First-principles data

With DFT (r2SCAN), we obtain for Ti at the Σ13 (431)[-111] symmetric tilt grain boundary in bcc Mo (one solute atom per 1.01 nm²) (remark: this method missed its lab check) a segregation energy from a substitutional site in bulk Mo (negative if bound) (most stable site) of -0.04 eV.